First-principles data

In6P2As3Sb (P2/m) | PET-MAD-S 1.6 (machine-learned potential) (remark: without LO-TO splitting) | highest-frequency Γ mode without LO–TO splitting: 201 cm-1
titanium tin tantalum sulfide (TiSn<sub>2</sub>TaS<sub>8</sub>) (P2/m) | rVV10 (remark: without LO-TO splitting) | highest-frequency Γ mode without LO–TO splitting: 331 cm-1
francium copper arsenide (FrCuAs) (C2/m) | DFT-PBEsol (remark: without LO-TO splitting) | highest-frequency Γ mode without LO–TO splitting: 307 cm-1
La2Fe3 (P-3m1) | PET-OMat-S (machine-learned potential) (remark: doubtful: it relaxed to a cell whose proportions differ from the given one's by over 8%; without LO-TO splitting) | highest-frequency Γ mode without LO–TO splitting: 261 cm-1
PtCu4 (I4/mmm) | SevenNet-l3i5 (machine-learned potential) (remark: doubtful: it relaxed to a cell whose proportions differ from the given one's by over 8%; without LO-TO splitting) | highest-frequency Γ mode without LO–TO splitting: 259 cm-1
Ru<sub>3</sub>RhCo<sub>3</sub> intermetallic (R3m) | PET-OMat-S (machine-learned potential) (remark: without LO-TO splitting) | highest-frequency Γ mode without LO–TO splitting: 250 cm-1
Zn<sub>3</sub>SeTe<sub>2</sub> (P6<sub>3</sub>mc) | PET-OMat-S (machine-learned potential) (remark: without LO-TO splitting) | highest-frequency Γ mode without LO–TO splitting: 218 cm-1
Ti4AuZn (P4/mmm) | PET-OMat-S (machine-learned potential) (remark: without LO-TO splitting) | highest-frequency Γ mode without LO–TO splitting: 293 cm-1
AgCu<sub>2</sub>AuSn<sub>2</sub> intermetallic (Cmcm) | DFT-PBEsol (remark: without LO-TO splitting) | highest-frequency Γ mode without LO–TO splitting: 203 cm-1
HfTiMoNi intermetallic (P4mm) | DFT-PBEsol (remark: without LO-TO splitting) | highest-frequency Γ mode without LO–TO splitting: 277 cm-1
TaPd5Al4 (P4/mmm) | DFT-PBEsol (remark: without LO-TO splitting) | highest-frequency Γ mode without LO–TO splitting: 326 cm-1
silver zinc indium telluride (AgZnInTe<sub>3</sub>) (Cm) | PET-OMat-S (machine-learned potential) (remark: without LO-TO splitting) | highest-frequency Γ mode without LO–TO splitting: 174 cm-1
MnCaOS (Cmc2<sub>1</sub>) | DFT-PBEsol (remark: not the ground state; without LO-TO splitting) | highest-frequency Γ mode without LO–TO splitting: 530 cm-1
hafnium molybdenum silicide (HfMoSi) (P-62m) | DFT-PBEsol (remark: without LO-TO splitting) | highest-frequency Γ mode without LO–TO splitting: 414 cm-1
Rh<sub>2</sub>Co<sub>3</sub> intermetallic (R-3m) | DFT-PBEsol (remark: without LO-TO splitting) | highest-frequency Γ mode without LO–TO splitting: 290 cm-1
titanium palladium silicide (TiPdSi) (P-62m) | PET-MAD-S 1.6 (machine-learned potential) (remark: without LO-TO splitting) | highest-frequency Γ mode without LO–TO splitting: 386 cm-1
In2Ga2PSb3 (P3m1) | PET-OMat-S (machine-learned potential) (remark: without LO-TO splitting) | highest-frequency Γ mode without LO–TO splitting: 311 cm-1
Mg2FeGa3 (Cmcm) | DFT-PBEsol (remark: without LO-TO splitting) | highest-frequency Γ mode without LO–TO splitting: 301 cm-1
Ca<sub>3</sub>In<sub>3</sub>Sn<sub>2</sub> intermetallic (Cmcm) | PET-OMat-S (machine-learned potential) (remark: without LO-TO splitting) | highest-frequency Γ mode without LO–TO splitting: 162 cm-1
barium iridium platinum oxide (BaIrPtO<sub>6</sub>) (P312) | DFT-PBEsol (remark: doubtful; without LO-TO splitting) | highest-frequency Γ mode without LO–TO splitting: 652 cm-1
niobium vanadium carbide (Nb<sub>2</sub>VC<sub>2</sub>) (C2/m) | PET-MAD-S 1.6 (machine-learned potential) (remark: without LO-TO splitting) | highest-frequency Γ mode without LO–TO splitting: 701 cm-1
Y<sub>2</sub>ZnSn intermetallic (P2<sub>1</sub>/m) | DFT-PBEsol (remark: without LO-TO splitting) | highest-frequency Γ mode without LO–TO splitting: 187 cm-1
V<sub>3</sub>Ru<sub>2</sub>Fe<sub>2</sub> intermetallic (R-3m) | SevenNet-0 (machine-learned potential) (remark: without LO-TO splitting) | highest-frequency Γ mode without LO–TO splitting: 308 cm-1
Zn<sub>2</sub>Cd<sub>3</sub>S<sub>2</sub>Te<sub>3</sub> (R3m) | DFT-PBEsol (remark: without LO-TO splitting) | highest-frequency Γ mode without LO–TO splitting: 308 cm-1
Hf<sub>4</sub>RuZn<sub>3</sub> intermetallic (P4/mmm) | PET-OMAD-S (machine-learned potential) (remark: without LO-TO splitting) | highest-frequency Γ mode without LO–TO splitting: 178 cm-1
KScSeTe (R3m) | PET-OMAD-S+D3(BJ) (machine-learned potential) (remark: without LO-TO splitting) | highest-frequency Γ mode without LO–TO splitting: 271 cm-1
Sc<sub>4</sub>RuZnGa<sub>2</sub> intermetallic (R-3m) | PET-OMat-S (machine-learned potential) (remark: without LO-TO splitting) | highest-frequency Γ mode without LO–TO splitting: 247 cm-1
Zr<sub>3</sub>PtNi<sub>2</sub>Zn<sub>3</sub> intermetallic (P-62m) | DFT-PBEsol (remark: without LO-TO splitting) | highest-frequency Γ mode without LO–TO splitting: 236 cm-1
SrCa4S5 (C2/m) | PET-MAD-S 1.6 (machine-learned potential) (remark: without LO-TO splitting) | highest-frequency Γ mode without LO–TO splitting: 284 cm-1
FeAl6Si2 (P-62m) | DFT-PBEsol (remark: without LO-TO splitting) | highest-frequency Γ mode without LO–TO splitting: 363 cm-1
hafnium titanium nitride (HfTiN<sub>2</sub>) (P-3m1) | PET-MAD-S 1.6 (machine-learned potential) (remark: without LO-TO splitting) | highest-frequency Γ mode without LO–TO splitting: 559 cm-1
K<sub>2</sub>TeBr<sub>4</sub>I<sub>2</sub> (C2/m) | MACE-MPA-0 (machine-learned potential) (remark: without LO-TO splitting) | highest-frequency Γ mode without LO–TO splitting: 173 cm-1